- ethylenediamine-assisted hydrolysis of the Si–O bond in Si(OH)F2-OSiH3 (SiO2 cluster model) in aqueous solution, 3 additional explicit water molecules, 1 M etchant, associative mechanism: PBE0-D3(BJ)/SMD//B3LYP-D4 (remark: this method missed its lab check; the change with temperature is unreliable) log10 of the Eyring rate per bond in s⁻¹ (80 °C, 1 mol/L of etchant) 6.7